Simulation summary

1. MoFe$_2$ (No. 227): DFT-r2SCAN formation energy from the elements 0.15 eV atom⁻¹
2. MgZrAs$_2$Se$_6$ (No. 1): r²SCAN+rVV10 formation energy from the elements -0.71 eV atom⁻¹
3. Co$_2$Hf$_2$NbN$_5$ (No. 166): DFT-r2SCAN formation energy from the elements -0.99 eV atom⁻¹
4. Mg7Cd2Fe21O39N (Cm): DFT-r2SCAN formation energy from the elements -1.83 eV atom⁻¹
5. alpha-Al2O3 (R-3c): r²SCAN+rVV10 formation energy from the elements -3.37 eV atom⁻¹; vs expt.: formation enthalpy -1675.7 kJ/mol (α)
6. Al$_6$O$_8$(O$_2$) (No. 2): DFT-r2SCAN formation energy from the elements -3.00 eV atom⁻¹
7. Mn$_5$Co$_2$Al (No. 31): DFT-r2SCAN formation energy from the elements -0.22 eV atom⁻¹
8. LaNbO3 (P1): DFT-r2SCAN formation energy from the elements -3.22 eV atom⁻¹
9. Nb12MnIr3 (Fm-3): DFT-r2SCAN formation energy from the elements -0.37 eV atom⁻¹
10. Y$_2$Cu$_2$MgS$_5$ (No. 12): r²SCAN+rVV10 formation energy from the elements -1.62 eV atom⁻¹
11. CuFe(BO$_3$)$_2$ (No. 148): r²SCAN+U formation energy from the elements -1.87 eV atom⁻¹
12. Hg$_6$Ti$_2$VS$_6$ (No. 148): DFT-r2SCAN formation energy from the elements -0.80 eV atom⁻¹
13. Mn$_2$Sn (No. 194): DFT-r2SCAN formation energy from the elements -0.01 eV atom⁻¹
14. Sn2SiO4 (P2): r²SCAN+rVV10 formation energy from the elements -2.10 eV atom⁻¹
15. Zn3GeO5 (Pmn21): DFT-r2SCAN formation energy from the elements -1.70 eV atom⁻¹
16. VSi2O6 (C2/c): r²SCAN+U formation energy from the elements -2.84 eV atom⁻¹